DFT results

crystal  symmetry  system  method  result  expt.
AgMoO2(PO4)  C2  -  r2SCAN meta-GGA  density 4.10 g/cm³; formation energy ΔE_cp relative to the most competing phases 51 meV atom⁻¹; E_coh 5.08 eV atom⁻¹  -
ordered La3In0.5Ga0.5  P4/mmm  -  DFT (PBEsol)  density 7.17 g/cm³; density of states at the Fermi energy 1.39 per eV per atom  -
Cs3AlGe2O7  C2/c  -  r2SCAN+rVV10  density 4.54 g/cm³; formation energy ΔE_cp relative to the most competing phases -24 meV atom⁻¹; E_coh 4.91 eV atom⁻¹  -
CeRh6Si4  P-6m2  -  r2SCAN meta-GGA  density 9.05 g/cm³; formation energy ΔE_cp relative to the most competing phases -43 meV atom⁻¹; E_coh 6.06 eV atom⁻¹; density of states at the Fermi energy 0.38 per eV per atom  -
Ruddlesden-Popper SrLa2Al2O7  I4/mmm  -  r2SCAN meta-GGA  density 6.09 g/cm³; formation energy ΔE_cp relative to the most competing phases 5 meV atom⁻¹; E_coh 6.57 eV atom⁻¹  -
RbCd3V3O11  P21/c  -  r2SCAN meta-GGA  density 4.87 g/cm³; formation energy ΔE_cp relative to the most competing phases -6 meV atom⁻¹; E_coh 4.93 eV atom⁻¹  -
Sc3Ti2N5  I4/mmm  -  r2SCAN meta-GGA  density 4.73 g/cm³; formation energy ΔE_cp relative to the most competing phases 22 meV atom⁻¹; E_coh 6.61 eV atom⁻¹; density of states at the Fermi energy 0.19 per eV per atom  -
BaSrZn2O4  Amm2  -  r2SCAN meta-GGA  density 5.95 g/cm³; formation energy ΔE_cp relative to the most competing phases 15 meV atom⁻¹; E_coh 4.54 eV atom⁻¹  -
TiTc3  I4/mmm  -  r2SCAN meta-GGA  density 9.77 g/cm³; formation energy ΔE_cp relative to the most competing phases 55 meV atom⁻¹; E_coh 6.13 eV atom⁻¹; density of states at the Fermi energy 0.86 per eV per atom  -
Ba3(AsO4)2  R-3m  -  r2SCAN meta-GGA  density 5.57 g/cm³; E_coh 5.18 eV atom⁻¹  density 5.6 g/cm³ (trigonal)
Na2SrPb  P63/mmc  -  r2SCAN+rVV10  density 4.04 g/cm³; formation energy ΔE_cp relative to the most competing phases 66 meV atom⁻¹; E_coh 2.16 eV atom⁻¹; density of states at the Fermi energy 0.02 per eV per atom  -
InF  Pbcm  -  r2SCAN meta-GGA  density 5.58 g/cm³; E_coh 3.48 eV atom⁻¹  -
SbF3  Pnma  -  r2SCAN+D3  density 4.77 g/cm³; formation energy ΔE_cp relative to the most competing phases -78 meV atom⁻¹  SbF3 (Ama2): density 4.4 g/cm³ (298 K)
ThAuGe  P-6m2  -  r2SCAN meta-GGA  density 12.11 g/cm³; E_coh 5.23 eV atom⁻¹; density of states at the Fermi energy 0.723 per eV per atom  -
InSnTe2  R-3m  -  r2SCAN+rVV10  density 6.62 g/cm³; formation energy ΔE_cp relative to the most competing phases 40 meV atom⁻¹; E_coh 3.10 eV atom⁻¹; density of states at the Fermi energy 0.43 per eV per atom  -
LiNi  P-6m2  -  r2SCAN meta-GGA  density 4.96 g/cm³; formation energy ΔE_cp relative to the most competing phases 37 meV atom⁻¹; E_coh 3.08 eV atom⁻¹; density of states at the Fermi energy 0.57 per eV per atom  -
alpha-GeSe  Pnma  -  r2SCAN+D4  density 5.25 g/cm³; formation energy ΔE_cp relative to the most competing phases 18 meV atom⁻¹  density 5.6 g/cm³
CsBSe2  Cmce  -  r2SCAN+rVV10  density 3.90 g/cm³; formation energy ΔE_cp relative to the most competing phases 21 meV atom⁻¹; E_coh 3.91 eV atom⁻¹  -
Sr3HgTa2O9  P-3m1  -  r2SCAN meta-GGA  density 7.48 g/cm³; formation energy ΔE_cp relative to the most competing phases 114 meV atom⁻¹; E_coh 5.98 eV atom⁻¹  -
Ba2Au3Ge5  Ibam  -  r2SCAN meta-GGA  density 8.97 g/cm³; E_coh 3.87 eV atom⁻¹; density of states at the Fermi energy 0.308 per eV per atom  -
ScPtGa5  P4/mmm  -  r2SCAN meta-GGA  density 8.09 g/cm³; E_coh 3.97 eV atom⁻¹; density of states at the Fermi energy 0.33 per eV per atom  -
Si2AsPCl2  Pm  -  r2SCAN+D4  density 2.72 g/cm³; formation energy ΔE_cp relative to the most competing phases 35 meV atom⁻¹  -
Cs2Pd3Bi3  P-6m2  without spin polarization  r2SCAN+rVV10  density 7.48 g/cm³; E_coh 3.18 eV atom⁻¹; density of states at the Fermi energy 0.492 per eV per atom  -
K2Pb2S3  I2_13  -  r2SCAN meta-GGA  density 4.35 g/cm³; E_coh 3.27 eV atom⁻¹  -
BiReO4  Cmcm  -  r2SCAN meta-GGA  density 9.57 g/cm³; formation energy ΔE_cp relative to the most competing phases 3 meV atom⁻¹; E_coh 5.11 eV atom⁻¹; density of states at the Fermi energy 0.16 per eV per atom  -
CuSiP2  I-42d  -  r2SCAN meta-GGA  density 3.60 g/cm³; E_coh 4.01 eV atom⁻¹; density of states at the Fermi energy 0.596 per eV per atom  -
SrPtRh2O6  C2/c  -  r2SCAN meta-GGA  density 6.94 g/cm³; formation energy ΔE_cp relative to the most competing phases 26 meV atom⁻¹; E_coh 4.88 eV atom⁻¹  -
Hf2SnN MAX phase  -  -  DFT (PBEsol)  density 12.48 g/cm³; density of states at the Fermi energy 0.37 per eV per atom  -
Ca3Al2As4  C2/c  -  r2SCAN meta-GGA  density 3.61 g/cm³; formation energy ΔE_cp relative to the most competing phases -23 meV atom⁻¹; E_coh 3.92 eV atom⁻¹  density 3.71 g/cm³ (X-ray density, X-ray diffraction)
SrAu  Pm-3m  -  DFT (PBEsol)  density 8.91 g/cm³; density of states at the Fermi energy 0.68 per eV per atom  -
Cs2OsO5  Pnma  -  DFT (PBEsol)  density 6.22 g/cm³  -
Sb5Te4  C2/m  -  DFT (PBEsol)  density 6.70 g/cm³; density of states at the Fermi energy 0.27 per eV per atom  -